First-principles data

Crystal & Case & Functional & Remark & Result \\
\hline
amorphous SiO2 with 4.1 OH per nm², carrying the product of Ru(chd)(CO)3 → Ru(chd)(CO)2* + CO & reaction Ru(chd)(CO)2* + H2 → RuH(CO)2(chd·H)*, 1.45 nm² supercell & r²SCAN+rVV10 & not checked against measurements; one patch of a glass that a learned potential made; the precursor's own reaction is doubtful; the slab has a lower form & activation barrier from the adsorbed state 1.36 eV; energy of the transition state with respect to the separated reactants 1.35 eV; reaction energy with the products still adsorbed, referenced to the separated reactants -0.16 eV \\
mono-H-terminated Si(100)-(2×1) (one H bonded to each dimer atom) & etch step F2(g) → F (on a further Si) + F (on its neighbour Si), with the surface's Si-Si and Si-Si parted (the first reaction of F2 near the Si-Si back bond of (*Si)2(*SiH)SiH), 1.18 nm² surface cell & r²SCAN+rVV10 & this method missed its lab check on barriers; another bond may react more easily; no saddle was found & activation barrier relative to the initial state 0.00 eV \\
Si$_{0.5}$Ge$_{0.5}$(100)-2×1 with one Cl saturating the dangling bond of each dimer atom & etch step (*Ge)(*Si)GeCl2 + HCl(g) → (*Si)GeCl3 + *GeH (HCl breaking the Ge-Ge back bond; once the site has reacted with 1 Cl2), at the Ge that starts bonded to Cl at 2.18, Cl at 2.27, Si at 2.44 and Ge at 2.52 Å, whose 2.52 Å bond breaks, 1.22 nm² cell & HSE06-D3(BJ)//r²SCAN+rVV10 with a ωB97M-V cluster correction & r2SCAN+rVV10 missed its lab check on barriers; includes the strain of a crowded layer; one random arrangement of the alloy & activation energy from the adsorbed state 1.73 eV; energy of the transition state with respect to the infinitely separated reactants 1.57 eV; ΔE‡_rev 1.98 eV; ΔE‡_overall (maximum of E$_j$ − E$_i$ with state j after state i) 1.73 eV \\